* β-LiAg (Pm$\bar{3}$m, no. 221): DFT (PBE) (remark: without LO-TO splitting) ω$_{max}$(Γ) 309 cm⁻¹
* Ta$_2$RuPt (I4/mmm, no. 139): r2SCAN meta-GGA (remark: without LO-TO splitting) ω$_{max}$(Γ) 208 cm⁻¹
* Mo2CGe (P-6m2): SevenNet-l3i5 (machine-learned potential) (remark: without LO-TO splitting) ω$_{max}$(Γ) 455 cm⁻¹
* TiW$_2$CN$_2$ (P$\bar{6}$m2, no. 187): SevenNet-0 (machine-learned potential) (remark: without LO-TO splitting) ω$_{max}$(Γ) 723 cm⁻¹
* hexagonal HfWNb2N4 (P-6m2): PET-MAD-S 1.6 (machine-learned potential) (remark: without LO-TO splitting) ω$_{max}$(Γ) 667 cm⁻¹
* In3P2As (I-4m2): DFT (PBEsol) (remark: without LO-TO splitting) ω$_{max}$(Γ) 315 cm⁻¹
* hcp Hf: revPBE (remark: without LO-TO splitting) ω$_{max}$(Γ) 102 cm⁻¹
* hcp Cd (P6$_3$/mmc, no. 194), at a pressure of 1 GPa: DFT (PBEsol) (remark: without LO-TO splitting) ω$_{max}$(Γ) 123 cm⁻¹